Compound	Symmetry	Case	Functional	V/N [Å³ per atom]
trigonal Mg₃Cu₃S₄Te₂	P3m1, trigonal	at 4 GPa	r²SCAN	21